transition-state theory on ωB97M-V//r²SCAN+rVV10 with a CCSD(T) cluster correction predicts that the etch step (*O)Si(CH3)3 + HCl(g) → (*O)SiCl(CH3)2 + CH4(g) (HCl replacing CH3) on α-cristobalite SiO2(101) with 2.4 OSiMe3 and 2.4 OH per nm² (1.63 nm² cell) (remark: r2SCAN+rVV10 missed its lab check on barriers) has a log10 of the rate of crossing the barrier in s⁻¹ (from the gas at 1 Torr, per free site, 25 °C) of -25.0, a log10 of the rate of crossing the barrier in s⁻¹ (from the gas at 1 Torr, per free site, 250 °C) of -13.3, a log10 of the rate of crossing the barrier in s⁻¹ (from the gas at 1 Torr, per free site, 600 °C) of -7.0, a log10 of the rate constant of crossing the barrier in s⁻¹ (from the adsorbed state, 25 °C) of -22.2, a log10 of the rate constant of crossing the barrier in s⁻¹ (from the adsorbed state, 250 °C) of -7.5 and a log10 of the rate constant of crossing the barrier in s⁻¹ (from the adsorbed state, 600 °C) of 0.3. ωB97M-V/C-PCM//B3LYP-D4 with no outer waters and a literature proton hydration energy predicts that [Pd(NH3)2(H2O)2]²⁺(aq) ⇌ [Pd(NH3)2(OH)(H2O)]⁺(aq) + H⁺(aq) (remark: the same calculation in ωB97M-V/SMD missed its lab check) has a pKa at 25 °C of 0.4. RPBE predicts that a coherent epitaxial Ru layer on clean TiN(100) (remark: the same calculation in r2SCAN+rVV10 missed its lab check on wetting) has an energy per atom to add monolayer 1 from the unstrained bulk metal (negative if it wets) of 1.58 eV, an energy per atom to add monolayer 2 from the unstrained bulk metal of 0.00 eV, an energy per atom to add monolayer 3 from the unstrained bulk metal of 0.47 eV, a change in surface energy from the first monolayer, against the bulk metal of 2.84 J/m² and a binding energy per atom of the first monolayer against free atoms (positive if bound) of 4.40 eV. r²SCAN predicts that the antiphase boundary with (110) as its boundary plane in CdTe (F-43m) (offset in-plane from the ideal structure, fixed normal stress giving 3% compressive strain along the normal, incl. work against it) has an expansion normal to the fault of 0.105 Å.